| Crystal | Space group | Case | Functional | Remark | Result | expt. |
|---|---|---|---|---|---|---|
| trigonal MnCs2F6 | P-3m1 | +1% biaxial strain in the (0001) plane | r2SCAN | - | electron effective mass m* 5.19 m_e | - |
| tetragonal Ga4CoMn3 | P4/mmm | -1% biaxial strain in the (110) plane | PBEsol | - | out-of-plane strain ε⊥ for the (110) orientation 1.001 % | - |
| tetragonal PtSiGe | I-4 | - | LAK | doubtful: it includes the strain energy of another functional's geometry | ΔEf -0.27 eV atom⁻¹ | - |
| orthorhombic CdCu2SiTe4 | Ama2 | - | WC | doubtful: it includes the strain energy of another functional's geometry | ΔE vs. I-42m order 29.37 meV/atom | - |
| orthorhombic SnReMo2S8 | Amm2 | - | HSE06+D3(BJ) | - | DOS within ~0.4 eV of EF 0.203 states/eV per atom | - |
| TaIn2 | P6222 | on the lattice of TaSn2 | r2SCAN | - | DOS within ~0.2 eV of EF 0.649 states/eV per atom | - |
| monoclinic Pt2HfSe4Te2 | Cm | +1% biaxial strain in the (001) plane | LDA | - | DOS within ~0.2 eV of EF 0.199 states/eV per atom | - |
| trigonal BeCd7S6Se2 | P3m1 | +2% biaxial strain in the (11-20) plane, other dimensions held | GLLB-SC | - | computed min. direct gap 1.446 eV | - |
| Ca2TiSnPN3 | Pm | +1.2% biaxial strain in the (001) plane | HSE06 | - | volume per atom 15.0 A^3/atom | - |
| H4MnAs3NS6 | R3 | +2.25% biaxial strain in the (0001) plane | PBEsol | - | net spin moment 0.33 μB per atom | - |
| Kr | Fm-3m | - | rVV10 | - | electron effective mass m* 0.43 m_e | Kr (solid, Fm-3m): electron mass 0.5 m_e (from Wannier series of methyl iodide impurity, impurity absorption spectra) |
| W2B | I4/mcm | +1.8% shear strain between [001] and [100] | PET-OMAD-S (machine-learned potential) | - | strain energy per atom 1.944 meV/atom; tangential stress 2.906 GPa | - |
| trigonal ZnBa2O3 | P-3m1 | - | LMBJ | - | hole effective mass mh* harmonically averaged over directions 1.064 m_e | - |
| C11b AlCr2 | - | - | TM | - | volume per atom 12.2 A^3/atom | - |
| tetragonal NaKPo | P4/nmm | - | r2SCAN | - | volume per atom 37.4 A^3/atom | - |
| orthorhombic TiGe2SiO8 | Cmmm | - | r2SCAN | - | volume per atom 9.2 A^3/atom | - |
| tetragonal Al2AgSe4 | P-42m | on the lattice of AgAl2Te4 | r2SCAN | - | average distance from each atom to its closest neighbor 2.536 Å; average Se-site bond length (3 nearest neighbors) 2.600 Å | - |
| RbAsBr4 | C2 | - | HSE06 | - | computed min. direct gap 3.269 eV | - |
| tetragonal CrAgLiO4 | I-4 | +2.4% uniaxial strain along [001] | LDA | - | computed VBM–CBM gap 1.59 eV | - |
| tetragonal Ga2CuPSe2 | I-4m2 | on the lattice of CuGa2AsSe2 | HSE06 | - | lowest photon energy hν with α ≥ 10 μm⁻¹ 2.267 eV; reflectivity at 589 nm 28.45 %; real refractive index (589 nm) 3.251; extinction coefficient k at 589 nm 0.320; real refractive index (193 nm) 2.396; extinction coefficient k at 193 nm 2.260 | - |
| rhombohedral LaF2I | R-3m | +1.5% biaxial strain in the (0001) plane | r2SCAN+D3(BJ) | - | volume per atom 22.6 A^3/atom | - |
| rhombohedral Sn2Pd4MgSr | R-3m | - | SevenNet-l3i5 (machine-learned potential) | - | volume per atom 20.6 A^3/atom | - |
| GaBr2I | C2/m | - | vdW-DF | doubtful | hole effective mass mh* harmonically averaged over directions 1.945 m_e | - |
| tetragonal NbCs3O8 | I-42m | on the lattice of Rb3NbO8 | PBEsol | - | bulk elastic modulus 57 GPa | - |
| BaSbH | P1 | +3% biaxial strain in the (010) plane, other dimensions held | HSE06 | - | computed min. direct gap 1.103 eV | - |
| rhombohedral Sc2SbS | R-3m | on the lattice of Sc2BiS | HSE06 | - | bulk elastic modulus 75 GPa | - |
| Cd4GeSiO8 | P2/m | +1.6% biaxial strain in the (010) plane | HSE06 | - | volume per atom 11.4 A^3/atom | - |
| hexagonal CuCaAs | P63/mmc | - | HSE06 | - | computed VBM–CBM gap 0.55 eV | - |
| cubic Al4ZrTi | F-43m | - | PBEsol | - | ΔEf -0.43 eV atom⁻¹ | - |
| tetragonal Ag3ZnCu2Lu6 | I4mm | - | r2SCAN | - | second-order elastic constant C33 115.9 GPa; second-order elastic constant C44 46.05 GPa; Poisson's ratio (Voigt–Reuss–Hill average) 0.313; longitudinal sound velocity vl (polycrystalline) 3.509 km s⁻¹; transverse wave speed cT in a polycrystalline solid 1.831 km s⁻¹; θD from the mean sound velocity 221.5 K | - |
| tetragonal Al2LuLaO6 | P4/mmm | - | PBEsol | - | electron effective mass m* 0.49 m_e | - |
| TiZrO4 | C2/m | -1.5% uniaxial strain along [001] | PET-OMat-S (machine-learned potential) | - | strain energy per atom 1.465 meV/atom; uniaxial stress σ (positive in tension) -2.330 GPa | - |